DFT results

H3GaNF3 (Aem2, no. 39) (+2.25% biaxial strain in the (010) plane, other dimensions held) was studied in WC (remark: doubtful), where its hole effective mass (harmonic mean over directions) equals 3.140 m0.
Sn2AuSr (Cmcm, no. 63) (+2% uniaxial strain along [100]) was studied in DFT (r2SCAN), where its a equals 4.803 Å, its unit cell dimension b equals 20.23 Å, its unit cell dimension c equals 4.604 Å, its volumetric mass density equals 7.753 g/cm^3, its mean nearest-neighbor separation equals 2.934 Å and its minimum first-shell distance around Au equals 2.675 Å.